Calculated properties

Compound & Symmetry & System & Functional & Workfunction [eV] \\
\hline
HfNbAlC & P-3m1 & (11-20) surface, 4.8 Å film & PBE & 3.71 \\
HfTe$_{2}$ & #164 & 2D slab, 3 layers & PBE+D3(BJ) & 4.75 \\